Computed values

crystal  case  method  remark  harmonic wavenumber (intensity-weighted mean) [cm-1]
a-SiO2 with 4.1 surface OH sites per nm²  band of the rock of CH3 bonded to Si (the highest in wavenumber of 3 such; 2 modes per cell) at the reacting site after the step O-H* + SiMe3(NEt2) → O-SiMe2(NEt2)* + CH4, simulation cell of 1.5 nm²  rev-vdW-DF2  such values missed their lab check in r2SCAN+rVV10; one small patch, and a learned potential made the glass; the product may have lower forms  818